Q: What does HISS give for a 2D slab of tetragonal titanium monotelluride (P4/nmm, #129) (1-layer) (remark: doubtful)?
A: The work function is 3.95 eV.

Q: What does DFT-PBEsol give for the (11-20) surface of Ca2LaN2 (R-3m) (5.5 Å film)?
A: The work function is 2.33 eV.

Q: What does DFT-r2SCAN give for the (11-20) surface of trigonal CoCu2Al3 (P3m1, #156) (4.1 Å slab)?
A: The work function is 4.29 eV.

Task: estimate the DFT-r2SCAN result for the (11-20) surface of rhombohedral LiSnS2 (R-3m, #166) (9.4 Å slab).
Answer: work function 4.65 eV

Q: What does DFT-HSE06 give for a (110) slab of SrLa2 (~8 Å thick)?
A: The work function is 2.69 eV.

Task: estimate the MS-PBEl result for the (110) surface of WMoSi2 (P4mm) (8.9 Å film).
Answer: work function 4.39 eV

Q: What does DFT-r2SCAN give for the (010) surface of Sr2AuIn3 (Cm) (7.3 Å film)?
A: The work function is 3.56 eV.

Q: What does DFT-HSE06 give for the (101) surface of tetragonal La5Cu4Zn (P4/mmm, #123) (7.1 Å slab)?
A: The work function is 3.16 eV.

Task: estimate the DFT-PBEsol result for the (100) surface of MoPt8 (I4/mmm) (8.3 Å film).
Answer: work function 5.44 eV

Task: estimate the DFT-r2SCAN result for a (001) film of DyTiGe (about 8 Å thick, with Er for the outermost Dy) (remark: doubtful).
Answer: work function 2.71 eV

Task: estimate the DFT-HSE06 result for the (010) surface of orthorhombic V3W3Mo2 (Immm, #71) (4.4 Å slab).
Answer: work function 4.67 eV

Task: estimate the DFT-r2SCAN result for the (101) surface of tetragonal ThCuPO (P4/nmm, #129) (10.5 Å slab).
Answer: work function 3.97 eV

Q: What does DFT-r2SCAN give for the (001) surface of filled beta-Mn-type Mo3Pd2N (5.1 Å slab)?
A: The work function is 4.37 eV.

Q: What does HISS give for the (11-20) surface of rhombohedral BaPd2Au (R-3m, #166) (11.6 Å slab)?
A: The work function is 3.46 eV.

Q: What does DFT-r2SCAN give for the (111) surface of Cr2Pt6B (Fm-3m) (4.6 Å film)?
A: The work function is 5.41 eV.

Task: estimate the HSE12 result for a 2D slab of rhombohedral Ti3VTe8 (R-3m, #166) (1-layer) (remark: doubtful).
Answer: work function 5.24 eV

Task: estimate the EV93 result for the (010) surface of orthorhombic Hf5Zn (Cmmm, #65) (19.4 Å slab).
Answer: work function 3.45 eV

Q: What does DFT (LDA) give for a (100) film of Ti3Ru4Al (about 9 Å thick ({110} on the underlying cubic axes), with Ir for the outermost Al)?
A: The work function is 4.55 eV.

Task: estimate the DFT-PBEsol result for the (110) surface of tetragonal HfZr4Ag (P4/mmm, #123) (8.8 Å slab).
Answer: work function 3.89 eV

Task: estimate the HSE12s result for the (101) surface of tetragonal Sr2Ag (I4/mcm, #140) (7.9 Å slab).
Answer: work function 2.55 eV

Q: What does r²SCAN+rVV10 give for the (110) surface of orthorhombic CoPt2Ni (Pmm2, #25) (8.6 Å slab)?
A: The work function is 5.27 eV.

Task: estimate the DFT (LDA) result for the (100) surface of Pu2Rh2In (P4/mbm) (11.1 Å film).
Answer: work function 3.46 eV

Q: What does PBEsol+U give for the (101) surface of tetragonal GdCo2B2 (I4/mmm, #139) (9.9 Å slab)?
A: The work function is 4.86 eV.

Q: What does DFT-r2SCAN give for the (10-10) surface of Mg3Ru2PtSn3 (P-62m) (12.9 Å film)?
A: The work function is 4.10 eV.